First-principles data

| compound | case | theory | remark | net unpaired spin on all hafnium atoms combined [electrons] | net unpaired spin on all nitrogen atoms combined [electrons] | net unpaired spin on all oxygen atoms combined [electrons] | net unpaired spin on all scandium atoms combined [electrons] |
|---|---|---|---|---|---|---|---|
| m-hafnium dioxide | (Sc$_\text{Hf}$ + N$_\text{O}$) complex, q = -1, S = 1/2, 4-fold coordinated O site with a mean Hf–O distance of 2.20 Å, approximate C1 symmetry | r2SCAN on HSE06 geometries | this charge is never the stable one | -0.01 | 0.78 | 0.21 | 0.03 |